According to PBEsol, ordered Mg0.5Zn0.5O [R3m] (-2.25% (10-10) biaxial strain) has an E_strain of 7.339 meV atom⁻¹ and a mean in-plane stress (negative in compression) of -4.256 GPa.
According to PET-OMAD-S (machine-learned potential), Co2ZrSi2 [I4/mmm] (under +1.5% shear between [100] and [001]) has an E_strain of 1.066 meV atom⁻¹ and a shear stress component of 1.714 GPa.
According to SevenNet-l3i5 (machine-learned potential), NaLaZr2O6 [Imm2] (+5.4% shear strain between [010] and [001]) has an E_strain of 7.874 meV atom⁻¹ and a shear stress component of 3.354 GPa.
At the ADP (force field) level, ZrNb7 [P2/m] (-1.5% (100) biaxial strain) shows an E_strain of 6.049 meV atom⁻¹ and a mean in-plane stress (negative in compression) of -3.678 GPa.
At the MACE-MPA-0 (machine-learned potential) level, InAlO3 [R3] (-0.5% (0001) biaxial strain) shows an E_strain of 0.711 meV atom⁻¹ and a mean in-plane stress (negative in compression) of -1.978 GPa.
At the LDA level, SnSiO4 [C2] (+1.6% uniaxial strain along [010]) shows an E_strain of 0.355 meV atom⁻¹ and a uniaxial tensile stress (negative in compression) of 0.438 GPa.
At the GFN1-xTB (tight binding) level, In2Ga3N5 [C2] (-3% uniaxial strain along [010]) shows an E_strain of 3.184 meV atom⁻¹ and a uniaxial tensile stress (negative in compression) of -2.329 GPa.
According to PBEsol, ordered Ga0.5Al1.5O3 [R3] (under uniaxial strain of +1% in the [11-20] direction) has an E_strain of 0.929 meV atom⁻¹ and a uniaxial tensile stress (negative in compression) of 3.633 GPa.
According to MACE-MPA-0+D3(BJ) (machine-learned potential), InGaAl4N6 [P3m1] (+1.6% biaxial strain in the (11-20) plane) has an E_strain of 6.143 meV atom⁻¹ and a mean in-plane stress (negative in compression) of 5.445 GPa.
According to MACE-MPA-0 (machine-learned potential), PtFe [R-3m] (-3% (0001) biaxial strain) (remark: not the ground state) has an E_strain of 28.43 meV atom⁻¹ and a mean in-plane stress (negative in compression) of -11.80 GPa.
At the RPBE level, ordered Hf0.25Zr0.75N [P4/mmm] (+1.2% (001) biaxial strain) (remark: doubtful: it includes the strain energy of another functional's geometry) shows an E_strain of -0.940 meV atom⁻¹.
At the LDA level, ordered AlP0.25As0.75 [Amm2] (under +5.4% shear between [001] and [010]) shows an E_strain of 11.35 meV atom⁻¹ and a shear stress component of 3.098 GPa.
According to PET-OMat-S (machine-learned potential), layered lithium nickel dioxide [R-3m] (-0.75% (0001) biaxial strain) has an E_strain of 0.902 meV atom⁻¹ and a mean in-plane stress (negative in compression) of -2.242 GPa.
According to PBE+D3(BJ), InGa5PAs5 [Cm] (+3% biaxial strain in the (010) plane, other dimensions held) has an E_strain of 20.29 meV atom⁻¹ and a mean in-plane stress (negative in compression) of 4.240 GPa.
At the GFN1-xTB (tight binding) level, ordered Sn0.375Si0.125Ge0.5 [P3m1] ((11-20) plane strained biaxially by -3.6%, remaining dimensions unchanged) shows an E_strain of 33.45 meV atom⁻¹ and a mean in-plane stress (negative in compression) of -5.123 GPa.
According to MACE-MPA-0 (machine-learned potential), ordered Sn0.25Ge0.5Si0.25O2 [C2/m] (-0.5% (001) biaxial strain) has an E_strain of 0.597 meV atom⁻¹ and a mean in-plane stress (negative in compression) of -1.939 GPa.
At the PET-MAD-S 1.6 (machine-learned potential) level, BiSbTe [P3m1] (under uniaxial strain of +1.5% in the [1-100] direction) shows an E_strain of 0.585 meV atom⁻¹ and a uniaxial tensile stress (negative in compression) of 0.402 GPa.
At the MS2 level, a sheet of CdI2 (+1.6% biaxial strain in its plane) shows an E_strain of 2.746 meV atom⁻¹ and an average in-plane stress σ2D (+ tensile, − compressive) of 0.544 N/m.
According to PBE, CdHgZnTe3 [P3m1] (+0.8% uniaxial strain along [11-20]) has an E_strain of 0.201 meV atom⁻¹ and a uniaxial tensile stress (negative in compression) of 0.290 GPa.
According to PBE, disodium disilicate [P4/mmm] (-0.5% (100) biaxial strain) has an E_strain of -0.035 meV atom⁻¹ and a mean in-plane stress (negative in compression) of 0.096 GPa.
At the PBEsol level, zeta-FeZn13 (+1% (001) biaxial strain) (remark: doubtful) shows an E_strain of 1.404 meV atom⁻¹.
At the CHGNet 0.3.0 (machine-learned potential) level, ordered Hf0.25Ti0.75O2 [Cmmm] ((010) plane strained biaxially by +1.5%, remaining dimensions unchanged) shows an E_strain of 8.830 meV atom⁻¹ and a mean in-plane stress (negative in compression) of 8.318 GPa.
According to PET-OMat-S (machine-learned potential), beta-pyrochlore CsW2O6 (+2% (001) biaxial strain) has an E_strain of 8.907 meV atom⁻¹ and a mean in-plane stress (negative in compression) of 4.274 GPa.
According to PBEsol, ordered ZnGe0.5Si0.5N2 [Pc] (under uniaxial strain of +1.2% in the [001] direction) has an E_strain of 1.335 meV atom⁻¹ and a uniaxial tensile stress (negative in compression) of 3.433 GPa.